manganese iron silicide (MnFeSi₂) [P4/mmm], neutral Mn on the Fe site, 32-atom simulation cell; r²SCAN; spin polarisation of the electronic states near the Fermi level: -42.28 %; total spin moment per cell: 5.941 Bohr magnetons; maximum site-projected spin moment: 1.889 Bohr magnetons